Calculated properties

We ran r2SCAN molecular dynamics on one impact of a neutral 25 eV He atom on clean W(100) surface (incident along the normal, on a line that passes 1.19 Å from W at the top and 1.11 Å from W 1.5 Å below the top, slab at 0 K, depths below the host's highest atom, negative above it) (remark: one trajectory, not a mean) and found that its projectile depth at 0.4 fs is -3.27 Å, its projectile depth at 2.2 fs is -2.62 Å, its projectile depth at 4.1 fs is -1.97 Å, its projectile depth at 6 fs is -1.32 Å, its projectile depth at 8 fs is -0.68 Å and its projectile depth at 10.2 fs is -0.06 Å.